When C20H15Br2NO [P-1] is calculated with HSE06 hybrid DFT, the computed energy band gap is 3.2 eV.
When Cs4PbO4 [P21/c] is calculated with HSE06 hybrid DFT, the computed energy band gap is 3.3 eV.
When CsKRhF6 [P312] is calculated with HSE06 hybrid DFT, the computed energy band gap is 2.4 eV.
When Sr6PdAu2N [P21/c] is calculated with r2SCAN meta-GGA, the computed energy band gap is 0.0 eV.
We ran GW (G₀W₀@r2SCAN) on MgMoN2 [P63/mmc] and found that its computed energy band gap is 1.3 eV.
When La2GaAlO6 [C2/m] is calculated with HSE06 hybrid DFT, the computed energy band gap is 5.3 eV.
We ran HSE06 hybrid DFT on FeNF2 [C2/m] and found that its computed energy band gap is 4.0 eV.
When NaTlZnF6 [P-31c] is calculated with r2SCAN meta-GGA, the computed energy band gap is 3.3 eV.
We ran HSE06 hybrid DFT on MgIn4Bi3 [P-1] and found that its computed energy band gap is 0.0 eV.
When Mg2RhAl4Ge2 [I4/mmm] is calculated with r2SCAN meta-GGA, the computed energy band gap is 0.0 eV.
We ran HSE06 hybrid DFT on Tl3U2PuTe6 [C2/m] and found that its computed energy band gap is 1.1 eV.
When Ba2Pd4Al3 [Cmce] is calculated with r2SCAN meta-GGA, the computed energy band gap is 0.0 eV.
We ran HSE06 hybrid DFT on SrCaBr4 [P2/m] and found that its computed energy band gap is 5.6 eV.
We ran HSE06 hybrid DFT on CaEuZn2Ge2 [P-3m1] and found that its computed energy band gap is 0.0 eV.
We ran HSE06 hybrid DFT on FrCmCl4 [P-1] and found that its computed energy band gap is 5.9 eV.
When Mn2Pt3Ga [C2/m] is calculated with r2SCAN meta-GGA, the computed energy band gap is 0.0 eV.
We ran HSE06 hybrid DFT on KAmAsS4 [P21/m] and found that its computed energy band gap is 0.9 eV.
We ran HSE06 hybrid DFT on NiTi2O2(PO4)2 [P21/c] and found that its computed energy band gap is 4.7 eV.
We ran r2SCAN meta-GGA on FrRb2Ga9 [I-4m2] and found that its computed energy band gap is 0.4 eV.
We ran HSE06 hybrid DFT on Rb2TlCd2Br7 [I4/mmm] and found that its computed energy band gap is 2.8 eV.
We ran r2SCAN+rVV10 on RbKTl2I4 [P2/m] and found that its computed energy band gap is 3.4 eV.
When Sr6N3Cl2F [P-3m1] is calculated with r2SCAN meta-GGA, the computed energy band gap is 2.2 eV.
When RbNbO(SO4)2 [Pnma] is calculated with HSE06 hybrid DFT, the computed energy band gap is 4.6 eV.
We ran HSE06 hybrid DFT on LaNbNi2Sn2 [Pmn21] and found that its computed energy band gap is 0.4 eV.